DFT results

| crystal | space group | system | functional | remark | result | expt. |
|---|---|---|---|---|---|---|
| NaCl-type LiI | - | (110)-oriented surface, 17.0 Å film | HSE06@PBE | - | calculated band gap 4.7 eV | bulk LiI (Fm-3m): band gap = 5.9 eV |
| trigonal SnSi5C6 | P3m1, no. 156 | B substitutional on C (site 1 of 6), 1 in 18 | PBE | - | lattice constant a 3.184 Å; lattice constant c 15.79 Å; mean distance from the doped site to its 4 nearest neighbours 1.972 Å; change in volume per atom 1.184 % | - |
| ordered Sn0.5Si0.5S0.5Te1.25Se0.25 | - | isolated sheet | PBEsol | doubtful | work function 5.1 eV | - |
| KNaLi6Pb2O8 | P1 | - | LDA | doubtful: it includes the strain energy of another functional's geometry | energy of mixing from KLi3PbO4 and NaLi3PbO4 in the P-1 structure 14.51 meV/atom | - |
| tetragonal NbNO | I41md, no. 109 | (110)-oriented surface, 5.6 Å film | HSE06@PBE | - | electron affinity 3.8 eV | - |
| monoclinic platinum palladium nickel germanide PtPdNi2Ge4 | Pm, no. 6 | - | MACE-MPA-0 (machine-learned potential) | - | shear modulus (Hill average) 45.70 GPa; Young's modulus (Hill average) 121.9 GPa | - |
| rhombohedral cobalt nickel platinum silicide Co6NiPtSi8 | R3, no. 146 | - | PBE | - | density of states within about 0.4 eV of the Fermi level 0.362 states/eV per atom; energy of mixing from Co3PtSi4 and Co3NiSi4 in the R3 structure 1.251 meV/atom | - |
| trigonal tantalum niobium carbide Ta2NbC3 | P-3m1, no. 164 | - | PET-OMAD-S (machine-learned potential) | - | lowest optical phonon at the zone centre (negative if imaginary) 88.59 cm⁻¹ | - |
| monoclinic Zn2CdSSe2 | Cm, no. 8 | (010)-oriented surface, 4.1 Å film | HSE06@PBE | - | electron affinity 3.4 eV | - |
| monoclinic ordered MgIn2Sb0.5As0.5 | Cc, no. 9 | - | WC | doubtful | density of states within about 0.4 eV of the Fermi level 0.308 states/eV per atom | - |
| PdAuSn8 | C222 | - | PET-OMAD-S (machine-learned potential) | without LO-TO splitting | top optical phonon 157 cm-1 | - |
| CuMnO2 | C2/m | Cd substituting for Mn, 1 in 9 | r²SCAN | not the ground state; doubtful: it includes the strain energy of another functional's geometry | substitution energy 2.5 eV | - |